Computed values

crystal  symmetry  case  theory  remark  surface energy [J/m²]
Ru$_{5}$Co(10-10) surface  R32, No. 155  5.3 Å thick film  PBEsol  doubtful  3.65